Compound & Space group & Functional & Reflectance at a wavelength of 450 nm [%] & Reflectance at a wavelength of 550 nm [%] & Reflectance at a wavelength of 633 nm [%] & Reflectance at a wavelength of 650 nm [%] \\
\hline
YbB$_{2}$O$_{4}$ & Pbcn, orthorhombic & r²SCAN & 10 & 8 & 9 & 11 \\